DFT (r2SCAN) predicts that Co substituting for Ti at the (113) twin boundary in C54 TiSi2 (substituting for Ti 0.5 Å from the boundary plane, one solute atom per 0.72 nm², with a the shortest axis and c the longest) (remark: not checked against measurements) has a segregation energy E_seg (zero: solute substituting in bulk TiSi2, negative: bound) of -0.18 eV. DFT (r2SCAN) predicts that Ti-site Ni at the coherently matched interface of TiSi2(001) (C54 structure) with SiO2(0001) (α-quartz, O termination) (substituting on the most open Ti site, one solute atom per 0.59 nm², matched at 1:1 surface cells, rotated by 0.1°, SiO2 strained by -2.9% and -3.4%, with a the shortest axis and c the longest) (remark: not checked against measurements; an idealized interface, with no sites tried inside the SiO2) has a segregation energy E_seg (zero: solute substituting in bulk TiSi2, negative: bound) of -1.34 eV.